DFT results

formula & space group & case & theory & remark & low-temperature effective formation energy at exact stoichiometry [eV] \\
\hline
Mo5Si3 & I4/mcm & one extra Mo atom, having replaced one Si by kick-out, that Si pushed off its site & RPBE + dilute-defect thermodynamics & not checked against measurements & 5.31 \\
Cu3Al & Pmmn & one extra Al atom, on the Cu sublattice, displacing the host Cu, axes chosen with a < b & r²SCAN + dilute-defect thermodynamics & not checked against measurements; a host atom left its site as it relaxed; may not be converged with the cell's size; may depend on the cell's size & 3.63 \\
CoSi2 & Fm-3m & one extra Si atom, having replaced one Co by kick-out, that Co pushed off its site & r²SCAN + dilute-defect thermodynamics & not checked against measurements & 1.43 \\